Calculated properties

Compound & Space group & Functional & Mean bond length at the Ru site for 12-fold coordination [Å] \\
\hline
RuRh$_3$Au$_4$ & C222, #21 & PBEsol & 2.774 \\
Co$_2$Ni$_3$Ru$_3$ & Immm, #71 & r²SCAN & 2.562 \\